DFT results

A two-dimensional crystal of monoclinic ordered W$_{0.25}$Mo$_{0.75}$O$_{3}$ in Cm, no. 8 (layer count 2) was studied in LDA (remark: doubtful), where its ionization potential equals 8.73 eV. the (11-20) trigonal In$_{3}$P$_{2}$As surface in P3m1, no. 156 (10.5 Å thick) was studied in PW91, where its ionization potential equals 5.09 eV. Within BLYP, the (11-20) surface of Li4CdP2 in R-3m (10.9 Å film) is found to have an ionization potential of 3.67 eV. Within PBEsol, the (10-10) wurtzite gallium(III) antimonide surface in P6$_{3}$mc, no. 186 (11.2 Å thick) is found to have an ionization potential of 4.48 eV. As measured, GaSb (F-43m) has an ionisation energy of 4.76 eV. The (110) surface of CsLiCrO4 in F-43m (8.7 Å film) was studied in PBE (remark: doubtful), where its ionization potential equals 6.32 eV. Within HSE06@PBE, a two-dimensional crystal of tetragonal cadmium dichloride in P-4m2, no. 115 (layer count 4) is found to have an ionization potential of 8.81 eV. Within HSEsol, the (0 1 0) monoclinic ordered Zr$_{0.5}$Ti$_{0.5}$O$_{2}$ surface in P2$_{1}$/m, no. 11 (7.7 Å thick) is found to have an ionization potential of 8.50 eV. Within vdW-DF-cx, a two-dimensional crystal of ordered GaTe$_{0.5}$S$_{0.5}$ is found to have an ionization potential of 5.55 eV.